Calculated properties

BMe3 adsorbed on amorphous SiO2 with 4.1 OH per nm², adsorbed without dissociation, 0.69/nm² | r2SCAN+rVV10 (remark: one small patch, and a learned potential made the glass; the surface is metastable, as it has a lower form) | Q_Bader(adsorbate), net: 0.03 e | change in vacuum level on adsorption: -0.06 eV
Ti(OEt)4 adsorbed on bare Cu(111), adsorbed without dissociation, 0.67/nm² | r2SCAN+rVV10 | Q_Bader(adsorbate), net: -0.09 e | adsorbate-induced work function change: -1.76 eV
Ti(NH2)(HI)I3 adsorbed on N/Ti-terminated TiN(100) | rev-vdW-DF2 (remark: a pose with a barely broken bond is lower; some starts fell apart, so it may be short-lived) | adsorbate net charge from Bader charge analysis: -0.58 e | ΔΦ (after minus before adsorption) at one adsorbate per 1.07 nm²: 1.70 eV | highest harmonic wavenumber of the adsorbate: 3413 cm^-1
CCHCHCHCHC adsorbed on the Ru(10-15) surface | rev-vdW-DF2 | adsorbate net charge from Bader charge analysis: -1.18 e | ΔΦ (after minus before adsorption) at one adsorbate per 1.35 nm²: -0.40 eV | highest harmonic wavenumber of the adsorbate: 3041 cm^-1
Al(OEt)3 adsorbed on hydroxylated α-Al2O3(0001), with 15.3 bridging OH per nm², adsorbed without dissociation, 0.73/nm² | r2SCAN+rVV10 | Q_Bader(adsorbate), net: 0.05 e | change in vacuum level on adsorption: 0.07 eV
Hf(NEt2)4 adsorbed on Si(100)-(2×1), with one Cl on each dimer atom, adsorbed without dissociation, 0.42/nm² | r2SCAN+rVV10 (remark: the gap nearly closes, so it's sensitive to the cell and method) | Q_Bader(adsorbate), net: 0.03 e | change in vacuum level on adsorption: -0.03 eV
MeCp adsorbed on Ir(211) | rev-vdW-DF2 | adsorbate net charge from Bader charge analysis: -0.10 e | ΔΦ (after minus before adsorption) at one adsorbate per 1.09 nm²: -0.92 eV | highest harmonic wavenumber of the adsorbate: 3095 cm^-1
Hf(NMe2)4 adsorbed on chlorinated monoclinic HfO2(-111), with 2.3 terminal Cl and 6.9 bridging Cl per nm², adsorbed without dissociation, 0.76/nm² | r2SCAN+rVV10 | Q_Bader(adsorbate), net: 0.05 e | change in vacuum level on adsorption: -0.16 eV
SiFN(CH3)2 adsorbed on Si-terminated C54-TiSi2(111) | rev-vdW-DF2 | adsorbate net charge from Bader charge analysis: -0.36 e | ΔΦ (after minus before adsorption) at one adsorbate per 1.36 nm²: -0.62 eV | highest harmonic wavenumber of the adsorbate: 3008 cm^-1
atomic P adsorbed on Rh(211) | rev-vdW-DF2 | adsorbate net charge from Bader charge analysis: 0.02 e | ΔΦ (after minus before adsorption) at one adsorbate per 1.07 nm²: 0.04 eV | highest harmonic wavenumber of the adsorbate: 290 cm^-1
star-C4 adsorbed on Mo(110), star-C4: three bare carbon atoms around a fourth | rev-vdW-DF2 | adsorbate net charge from Bader charge analysis: -2.54 e | ΔΦ (after minus before adsorption) at one adsorbate per 1.12 nm²: 0.30 eV | highest harmonic wavenumber of the adsorbate: 893 cm^-1
cyclo[CH(SiI)CHCHCHCH] adsorbed on Sc/Si-terminated ScSi(010) (axes c < a < b) | rev-vdW-DF2 (remark: some starts fell apart, so it may be short-lived) | adsorbate net charge from Bader charge analysis: -1.14 e | ΔΦ (after minus before adsorption) at one adsorbate per 1.16 nm²: 1.03 eV | highest harmonic wavenumber of the adsorbate: 3130 cm^-1
SiBr4 adsorbed on bare anatase TiO2(101), coverage 0.86 per nm², intact | r2SCAN+rVV10 (remark: at best metastable, as a reacted form is lower in r2SCAN+rVV10) | Q_Bader(adsorbate), net: 0.25 e | change in vacuum level on adsorption: 0.54 eV
Pt(cyclo[CCHCHCHCH]) adsorbed on Si-terminated PtSi(011) (axes b < a < c) | rev-vdW-DF2 | adsorbate net charge from Bader charge analysis: -1.71 e | ΔΦ (after minus before adsorption) at one adsorbate per 1.58 nm²: -0.44 eV | highest harmonic wavenumber of the adsorbate: 3112 cm^-1
NiCp2 adsorbed on bare Ge(100), with buckled dimers (p(2×2)), adsorbed without dissociation, 0.78/nm² | r2SCAN+rVV10 (remark: partly dissociated, with a bond stretched by over 18%) | Q_Bader(adsorbate), net: -0.25 e | change in vacuum level on adsorption: -0.60 eV | magnitude of the net Hirshfeld spin moment on the adsorbate: 0.00 μ_B
Al/Rh-terminated RhAl(110) with adsorbed CH3CNCH3 | rev-vdW-DF2 | adsorbate net charge from Bader charge analysis: -0.59 e | ΔΦ (after minus before adsorption) at one adsorbate per 1.01 nm²: -0.90 eV | highest harmonic wavenumber of the adsorbate: 3045 cm^-1
Ta(HBr)(NH)Br adsorbed on the N termination of epsilon-TaN(10-11) | rev-vdW-DF2 | adsorbate net charge from Bader charge analysis: -0.53 e | ΔΦ (after minus before adsorption) at one adsorbate per 1.12 nm²: -0.53 eV | highest harmonic wavenumber of the adsorbate: 3316 cm^-1
CH3CH2CH2C adsorbed on Si-terminated Mo3Si(110) | rev-vdW-DF2 | adsorbate net charge from Bader charge analysis: -1.12 e | ΔΦ (after minus before adsorption) at one adsorbate per 1.35 nm²: -0.18 eV | highest harmonic wavenumber of the adsorbate: 2999 cm^-1
Al(CH3)2 on Al-terminated Al3Ta(110) | rev-vdW-DF2 | adsorbate net charge from Bader charge analysis: 0.02 e | ΔΦ (after minus before adsorption) at one adsorbate per 1.4 nm²: 0.11 eV | highest harmonic wavenumber of the adsorbate: 2990 cm^-1
Sn(NMe2)4 adsorbed on bare RuAl(110), adsorbed without dissociation, 1.00/nm² | r2SCAN+rVV10 (remark: partly dissociated, with a bond stretched by over 18%; at best metastable, as a reacted form is lower in r2SCAN+rVV10) | Q_Bader(adsorbate), net: -0.63 e | adsorbate-induced work function change: -1.12 eV
cyclo[C(CH2CH3)(SiH2)CHCHCHCH] on Ru/Si-terminated CsCl-type RuSi(110) | rev-vdW-DF2 | adsorbate net charge from Bader charge analysis: -0.13 e | ΔΦ (after minus before adsorption) at one adsorbate per 0.97 nm²: -0.99 eV | highest harmonic wavenumber of the adsorbate: 3098 cm^-1
CH3C(C)(CH2)NH2/β-Mo2N(001) (mixed Mo/N termination) | rev-vdW-DF2 | adsorbate net charge from Bader charge analysis: -1.18 e | ΔΦ (after minus before adsorption) at one adsorbate per 1.08 nm²: -0.55 eV | highest harmonic wavenumber of the adsorbate: 3415 cm^-1